DFT results

Ge2 Hf1 Ta2 Zr1 in I4mm, [110] axis strained uniaxially by +1% / mBEEF / N(E) within ~0.2 eV of E$_F$ 0.447 states/eV per atom / strain energy per atom 1.639 meV atom⁻¹ / tension-positive uniaxial stress 3.050 GPa
P1 Pt1 Sr1 in P6$_3$/mmc / HISS+SOC / N(E) within ~0.2 eV of E$_F$ 0.343 states/eV per atom
Co2 Ge2 Ti1 Zn1 in P$\bar{3}$m1 / LDA / N(E) within ~0.2 eV of E$_F$ 0.690 states/eV per atom
Ni5 Sc1 in Cmmm / r2SCAN+SOC / N(E) within ~0.2 eV of E$_F$ 0.833 states/eV per atom / largest single-site spin moment (m$_{max}$) 0.536 Bohr magnetons / largest single-atom μ$_{orb}$ (magnitude) 0.038 Bohr magnetons